the intermediate in the aqueous cleavage of the B-O bond of BF2-OSi(OH)3 (a cluster model of borosilicate glass) by H2PO4⁻, 3 further explicit waters, etchant at 1 mol/L, associative path; at this point: adduct by B3LYP-D4/C-PCM -> B-O distance (bond to the leaving group) 1.436 Å
interstitial Ag atom in amorphous SiOC with 9% C and no H, charge 0, mean over cells' lowest sites by DD-PBE0 on r2SCAN geometries (remark: not checked against measurements; the glass is a bond-switching model; this method may prefer other sites) -> solution energy (against a free Ag atom) 0.19 eV
bare CoSi2(111), ending in a Si-Co-Si trilayer, Cl atom (bonded to Sn; one of 2 alike) of intact adsorbed SnCl4, coverage 0.91 per nm² by RPBE ΔSCF on r2SCAN+rVV10 geometries (remark: its lab check passed, but had no case like this; partly dissociated, with a bond stretched by over 18%; at best metastable, as a reacted form is lower) -> core-level Cl 2p3/2 binding energy (from the Fermi level, calibrated to one measured line) 198.04 eV
amorphous In-Ga-Zn-O (In:Ga:Zn = 1:1:2), In atom (with a share of the trapped electrons; neighbours O at 2.10, 2.19, 2.20 and 2.30 Å; nearest metal Zn at 2.87 Å; 1.86 Å from the defect) at an O vacancy (charge 0; the missing O was bonded to 1 In, 1 Ga and 2 Zn; nearest metals Zn at 1.8 Å, In at 1.9 Å, Zn at 1.9 Å, Ga at 2.5 Å and Zn at 3.4 Å) by LAK ΔSCF on r2SCAN geometries (remark: not checked against measurements; a learned potential made the glass) -> core-level In 3d binding-energy shift (relative to its element's mean in the defect-free film) -0.03 eV